{"formula": "DyIr₂B₂", "sg": "Fddd", "case": "(001) face, 2 Ir termination above DyB₂", "xc": "r²SCAN", "work function [eV]": 4.36}
{"formula": "B2 CoGa", "sg": "Pm-3m", "case": "(111) surface, ending in half a plane of Co over Ga", "xc": "r²SCAN", "work function [eV]": 4.54}
{"formula": "A15 Ta₃Sb", "case": "(110) face, Ta termination above Ta and Ta", "xc": "r²SCAN", "work function [eV]": 3.55}
{"formula": "CaAg4Sb2", "sg": "R-3m", "case": "(0001) surface, ending in Ag over Ag and Sb", "xc": "r²SCAN", "work function [eV]": 3.57}
{"formula": "Ti₁₃S₂₄", "sg": "P1̄", "case": "(113) face, TiS₂ (out of Ti₇S₁₂) termination above Ti₃S₇ (out of Ti₆S₁₂), Ti₆S₁₀ (out of Ti₇S₁₂) and Ti₆S₁₂", "xc": "r²SCAN", "work function [eV]": 5.42}
{"formula": "FeSi64", "sg": "P-43m", "case": "(110) surface, ending in 16 Si over 16 Si and 16 Si", "xc": "r²SCAN", "work function [eV]": 5.11}
{"formula": "BaPdSi", "sg": "P213", "case": "(100) surface, ending in Pd over Ba", "xc": "r²SCAN", "work function [eV]": 2.90}
{"formula": "Y₁₀RhAl₃", "sg": "P6₃/mmc", "case": "(101̄1) face, 2 Y termination above 2 Y and 3 Y", "xc": "r²SCAN", "work function [eV]": 2.89}